We ran SevenNet-0 (machine-learned potential) on A7 Sb and found that its relative energy vs. the Pm-3m polymorph is -36.29 meV/atom.
We ran revPBE on Y2Sc3InN6 (space group P3m1) (on the lattice of Y2Sc3GaN6) and found that its theoretical direct band gap is 1.126 eV.